Simulation summary

With DFT-HSE06, we obtain for phosphorus on the oxygen site in InGaZnO<sub>4</sub> [P2/m] (ordered cation arrangement, at the O site with 2 Ga and 2 Zn nearest neighbours, mean distance 2.03 Å, net magnetization 1 μB in charge state 0 and 0 μB in charge state -1, metastable structure in charge state -1) (remark: one charge is never the lowest (negative U); such energies were too low in their lab check) a vertical optical ionization energy, electron to the conduction band, initial charge state -1 of 1.49 eV and an E<sub>em</sub> for hole capture at q = -1 (vertical, if radiative) of 1.53 eV.
Calculations on one impact of a neutral 25 eV Ar atom on clean (110)-oriented molybdenum surface (incidence: normal, aim offset: 0.1 Å from center of widest top-layer gap, impact parameters: 1.56 Å (Mo, top) and 1.72 Å (Mo, top), slab: 0 K, depth origin: highest host atom (negative = above)) with r2SCAN molecular dynamics (remark: one trajectory, not a mean) yield a projectile kinetic energy at 1.2 fs of 25.03 eV, a projectile kinetic energy at 7.1 fs of 24.98 eV, a projectile kinetic energy at 13 fs of 24.62 eV, a projectile kinetic energy at 19 fs of 23.43 eV, a projectile kinetic energy at 25.3 fs of 19.57 eV and a projectile kinetic energy at 32.8 fs of 9.79 eV.
Calculations on one triplet O2 molecule in non-crystalline SiBCN with 8 atom % H (represented by Si<sub>28</sub>B<sub>24</sub>N<sub>54</sub>C<sub>8</sub>H<sub>10</sub>) (transition-state structure in one cell's limiting constriction, whose centre lies 0.59 Å from the nearest atom of the undistorted network, shortest contact 1.92 Å from guest O to host Si) with r2SCAN+rVV10 (remark: the glass is a bond-switching model; bonds of the glass change; the search can miss sites where the gas takes an electron or reacts; for the intact gas, which may also react with the glass; the gas reacts beyond the saddle; counted from a lower form of the glass; the gas is partly an ion, which semilocal DFT favours; some of the gas's spin passes to the glass; another electronic state may be lower) yield a highest harmonic vibrational wavenumber of the guest in the rigid glass of 950 cm⁻¹, a harmonic wavenumber ν̃ of the 2nd highest guest mode in a rigid glass matrix of 440 cm⁻¹, an ω<sub>harm</sub> of the guest (3rd highest mode, fixed host) of 380 cm⁻¹, a harmonic wavenumber ν̃ of the 4th highest guest mode in a rigid glass matrix of 350 cm⁻¹ and a harmonic wavenumber ν̃ of the 5th highest guest mode in a rigid glass matrix of 310 cm⁻¹.
Calculations on the reaction 4 [Al(N(CH3)2)3]2(g) + TaI5(g) → Al3Ta(s) + 5 Al(N(CH3)2)2I(g) + 7 HN(CH3)2(g) + 7 CH3NCH2(g) with ωB97M-V with measured sublimation enthalpies and rev-vdW-DF2's formation energy of the solid (remark: this method missed its lab check) yield an enthalpy of reaction at 298 K of 16.56 eV.
With harmonic transition-state theory on RPBE//rev-vdW-DF2, we obtain for the splitting of adsorbed Ta(NH<sub>2</sub>)Br<sub>2</sub> into adsorbed Ta(NH<sub>2</sub>)Br and one bromine adatom on the nitrogen-terminated (10-11) plane of epsilon-phase TaN a log10 k<sub>f</sub>(200 °C) in s⁻¹ of 11.9, a log10 k<sub>f</sub>(300 °C) in s⁻¹ of 11.9, a log10 k<sub>f</sub>(400 °C) in s⁻¹ of 11.9 and a log10 of the backward rate constant in site⁻¹ s⁻¹ at 300 °C and unit coverages of 5.9.
Calculations on CNH adsorbed on the Al-terminated (110) surface of γ-TiAl with optB88-vdW//rev-vdW-DF2 (remark: the same calculation in rev-vdW-DF2 missed its lab check) yield an E<sub>form</sub> (ref. CH<sub>4</sub>(g), NH<sub>3</sub>(g), H<sub>2</sub>(g)) of 1.09 eV.
Calculations on the surface reaction CO<sub>2</sub>_ads → CO_ads + O_ads on Ru(10-15) with 8.9 × 10¹⁴ cm⁻² of preadsorbed O (surface cell area 1.35 nm²) with r2SCAN+rVV10//rev-vdW-DF2 (remark: the same calculation in rev-vdW-DF2 missed its lab check on clean surfaces' barriers; the barrier may be too high, as the path starts above the reactants' lowest state; the layer rearranges into a higher form than its reference, and a lower one may exist; the search may have missed a lower arrangement of the layer) yield a barrier height from the adsorbed reactant to the transition state of 1.07 eV and an E<sub>TS</sub> relative to the gas-phase reactant of 0.57 eV.
With rev-vdW-DF2, we obtain for the band of the Al-O stretch of OH bonded to Al (mixed with the bend of OH bonded to Al; motion of the slab's own bonds; the 2nd highest in wavenumber of 3 such; one mode per cell) on amorphous Al<sub>2</sub>O<sub>3</sub> slab bearing 7.2 OH per square nanometer of surface (cell area 1.1 nm²) (remark: such values missed their lab check in r2SCAN+rVV10; one small patch, and a learned potential made the glass) a harmonic frequency of 769 cm⁻¹.